formula  system  theory  remark  log10 of the equilibrium fractional coverage by the intact molecule, ignoring reactions (250 °C)
amorphous SiO2 with 4.1 OH/nm²  Mo(CO)6 adsorbed on a full inhibitor layer of (dimethylamino)trimethylsilane (bound by SiMe3(NMe2) + H* → SiC3H9* + C2H7N; 2.8 per nm²), 1.45 nm² surface unit cell, gas-phase pressure of 10 Pa  transition-state theory on r2SCAN+rVV10  not checked against measurements; one patch of a glass that a learned potential made; the slab has a lower form; with estimated vibrations  -8.1